Calculated properties

Formula, Symmetry, Case, Functional, Result
Nb3W2Mo, P2/m, "+2.25% uniaxial strain along [001], other dimensions held", GGA-PBEsol, "density of states within about 0.2 eV of the Fermi level 0.630 states/eV per atom; energy relative to the unstrained cell 8.920 meV/atom; uniaxial stress, positive in tension 7.340 GPa"
1T-silicon ditelluride, -, +2% uniaxial strain along [11-20], rVV10, "density of states within about 0.2 eV of the Fermi level 0.525 states/eV per atom; mean Fermi velocity 4.797 10⁵ m/s; energy relative to the unstrained cell 1.351 meV/atom; uniaxial stress, positive in tension 0.698 GPa"
Pd5SnAs, P4/mmm, -, MS-PBEl, density of states within about 0.2 eV of the Fermi level 0.450 states/eV per atom
TiGeAs, I4mm, -, r²SCAN, density of states within about 0.2 eV of the Fermi level 0.344 states/eV per atom; mean Fermi velocity 6.295 10⁵ m/s
BaCdGaGe2, I-4m2, -, r²SCAN, "density of states within about 0.2 eV of the Fermi level 0.282 states/eV per atom; Drude plasma energy (mean over directions) 3.884 eV; Drude plasma energy (in the basal plane) 4.492 eV; Drude plasma energy (along c) 2.213 eV; resistivity times mean free path, ρλ (mean over directions) 25.44 10⁻¹⁶ Ω m²; resistivity times mean free path, ρλ (in the basal plane) 19.50 10⁻¹⁶ Ω m²"
YHfZr2, Cmmm, -, BLYP, density of states within about 0.2 eV of the Fermi level 1.432 states/eV per atom; mean Fermi velocity 4.110 10⁵ m/s
YScCTe, P-6m2, -, HISS, density of states within about 0.2 eV of the Fermi level 0.072 states/eV per atom; shear modulus (Hill average) 66.04 GPa; Young's modulus (Hill average) 163.4 GPa; elastic constant C11 179.4 GPa; elastic constant C12 67.00 GPa; elastic constant C13 57.31 GPa
Al2RuCu, Fm-3m, on the lattice of Ti2RuCu, HSE, density of states within about 0.2 eV of the Fermi level 0.349 states/eV per atom; mean Fermi velocity 8.145 10⁵ m/s